Computed values

Compound	Case	Method	Remark	Electronic energy difference E(doublet) − E(quartet) [eV]
gaseous PtS⁺	quartet, cation of: platinum monosulfide	ωB97M-V//ωB97X-D3(BJ)	the doublet is spin-contaminated, so the true gap may differ much	0.18